transition-state theory on r²SCAN+rVV10 run on amorphous SiO2 with 4.1 OH/nm², reaction O-[C4H12NSi]* + HfCp(OMe)3 → O-Hf(C5H5)(OMe)2* + [C4H12NSi]OMe (HfCp(OMe)3 = (cyclopentadienyl)trimethoxohafnium) at a full inhibitor layer of bis(dimethylamino)dimethylsilane (bound by SiMe2(NMe2)2 + H* → SiC4H12N* + C2H7N; 2.1 per nm²), less one molecule per cell,, 1.45 nm² cell, gas at 10 Pa (remark: not checked against measurements; from a constrained structure, not a true saddle; one patch of a glass that a learned potential made; the reference layer relaxed to a lower form; the slab has a lower form; with estimated vibrations) finished: log10 of the prefactor of the reaction from the adsorbed state in s⁻¹ (250 °C) = 9.1, log10 of the rate constant of the reaction from the adsorbed state in s⁻¹ (250 °C) = -5.0
r²SCAN+rVV10//rev-vdW-DF2 run on an adlayer of atomic C on Ir(211), 1.09 nm² cell (remark: the surface itself rearranges; at best metastable in rev-vdW-DF2; lies above a mixture of thinner and denser layers in rev-vdW-DF2; may be far too high, as forms that rebuild the surface were set aside) finished: mean formation energy per adsorbate (12.8 per nm², against CH4(g) and H2(g)) = 2.16 eV
DD-PBE0 on HSE06 geometries run on cubic In2O3, point defect Vac_O, charge +1, spin 1/2, about C1 symmetry, nucleus: In with 6 O at 2.12 to 2.23 Å, 6.75 Å from the atom with the most spin (remark: probably depends on the cell's size; the isotropic part lacks core polarization) finished: isotropic ¹¹⁵In hyperfine coupling a = 155 MHz, axial ¹¹⁵In hyperfine coupling b (A∥ = a + 2b) = 1.25 MHz
scalar-relativistic r²SCAN run on isolated Be⁰–Ru⁰ atom pair, lowest electronic state found, positive if the Ru end is positive finished: dipole moment (0.9 Å apart) = 2.74 D, dipole moment (1 Å apart) = 2.39 D, dipole moment (1.1 Å apart) = 0.58 D, dipole moment (1.2 Å apart) = 1.30 D, dipole moment (1.3 Å apart) = 1.13 D, dipole moment (1.4 Å apart) = 1.33 D
r²SCAN run on amorphous InGaZnO4 (a-InGaZnO4), O atom (bonded to 2 Ga and 2 Zn; 3.25 Å from the defect) at interstitial H (charge -1; as a hydroxyl; nearest metals Ga at 2.3 Å, Ga at 2.4 Å, Ga at 2.7 Å, Zn at 2.7 Å and Zn at 2.7 Å) (remark: such values missed their lab check; a learned potential made the glass; the structure isn't a minimum in HSE06; it may ionize in a larger cell; metals trap two of the electrons, and in HSE06 such forms are almost never as stable as charge +1; includes a lasting rearrangement of the glass) finished: quadrupole coupling C_Q of ¹⁷O = -3.22 MHz, field-gradient asymmetry η = 0.71
r²SCAN run on Nb/N co-substituted tetragonal Hf0.5Zr0.5O2 of space group P42/nmc, with Nb on 6.25% of cation sites and N on 3.12% of anion sites, stress-free, one quasi-random Hf15Zr15Nb2O62N2 cell (remark: the same calculation in r2SCAN+rVV10 missed its lab check; the tetragonal cell has distorted in this method) finished: energy relative to the polar Pca21 phase = 44.5 meV per formula unit
LAK ΔSCF on r²SCAN geometries run on amorphous HfO2 sandwiched between TaN(001) electrodes with 4.8 additional O atoms/nm², Ta atom (bonded to 1 O at 1.97 Å and 5 N at 2.17 to 2.25 Å; in the electrode's outer plane) in a stack (remark: atoms' shifts narrowly missed their lab check; one small model of the interface; the stack has a lower, rebuilt form) finished: difference of the Ta 4f binding energy from that of gaseous TaF5 (the solid's counted from the Fermi level, and the gas's from the vacuum level) = -11.32 eV, core-level Ta 4f binding-energy shift (relative to the mean line inside the electrode) = 0.46 eV
scalar-relativistic Hartree-Fock run on isolated Br⁰–Sn⁰ atom pair, lowest electronic state found, head-on collision, by centre-of-mass energy (remark: not checked against measurements) finished: distance of closest approach (at 1 eV) = 1.995 Å, distance of closest approach (at 3 eV) = 1.901 Å, distance of closest approach (at 10 eV) = 1.714 Å, distance of closest approach (at 30 eV) = 1.474 Å, distance of closest approach (at 100 eV) = 1.173 Å, distance of closest approach (at 300 eV) = 0.920 Å
GGA-PBEsol run on a 3-atom Rh cluster on Si(100)-(2×1), with one F on each dimer atom, lowest form found, including any reaction with the surface (remark: the same calculation in r2SCAN+rVV10 missed its lab check; may include a change of the surface itself; an atom lies within the surface; it reacts with the surface, and a lower structure may well be missing) finished: energy per atom relative to the bulk metal = 0.24 eV, binding energy per atom against free atoms (positive if bound) = 6.43 eV
PBEsol ΔSCF on r²SCAN+rVV10 geometries run on bare RuAl (110) substrate, I atom (bonded to Si, and to 2 Ru and Al of the surface; one of 2 alike) of intact adsorbed SiI4, coverage 1.00 per nm² (remark: its lab check passed, but had no case like this; at best metastable, as a reacted form is lower) finished: core-level I 3d5/2 binding energy (from the Fermi level, calibrated to one measured line) = 619.91 eV
DD-RSH-CAM run on α-Al2O3 (R-3c), interstitial Au finished: distance from the Au atom to its nearest neighbour, O (charge -1) = 2.22 Å
r²SCAN+rVV10 run on initially bare Pt(111), after adsorbing 5.0 O per nm², reaction H2O(g) → O(surface) + H2(g), 0.80 nm² cell (remark: this method missed its lab check; r2SCAN+rVV10's magnetism here may be an artefact) finished: mean reaction energy (from zero up to this coverage) = 1.26 eV